First-principles data

non-crystalline HfO2 with 6.7 surface OH groups per square nanometer, reaction Hf(NEtMe)4 → HfC12H32N4(H)* (in which the surface's O-H bond parts, with what it took from the surface in brackets; Hf(NEtMe)4 = tetrakis(ethylmethylamido)hafnium) at a full inhibitor layer of aniline (bound by aniline + OH* → C6H6N* + H2O; 4.2 per nm²), less one molecule per cell,, 1.19 nm² periodic slab, gas held at 10 Pa
functional: transition-state theory on r2SCAN+rVV10
remark: not checked against measurements; crowded by its periodic images; one patch of a glass that a learned potential made; the product can fall back, so it assumes a further step that takes 1 s; with estimated vibrations
log10 of net reaction events per site per second at 150 °C, disregarding competing reactions: -5.0
log10 of net reaction events per site per second at 250 °C, disregarding competing reactions: -7.5
log10 of net reaction events per site per second at 350 °C, disregarding competing reactions: -9.3